We ran DFT-r2SCAN on the 12 O atoms (those within 4 Å of the defect) at an O vacancy holding one H (charge -1; as H on metal; the missing O was bonded to 1 In, 2 Ga and 1 Zn; nearest metals Ga at 1.9 Å, Ga at 2.2 Å, In at 2.3 Å, Ga at 2.9 Å and Zn at 3.0 Å) in amorphous InGaZnO4 with a low mass density of 4.75 g cm⁻³ (remark: not checked against measurements; a learned potential made the glass; metals trap two of the electrons, and in HSE06 such forms are almost never as stable as charge +1; without the cell's charged background, about 0.2 eV higher per unit of positive charge) and found that its average defect-induced change in the initial-state O 1s binding energy of the same atoms is -0.16 eV.